First-principles data

LDA+SOC run on BaSr₃O₄ [Pm3̄m], +2% biaxial strain in (001), no Poisson relaxation finished: ΔE vs. the undeformed cell = 9.627 meV atom⁻¹, average in-plane stress (tensile positive) = 4.202 GPa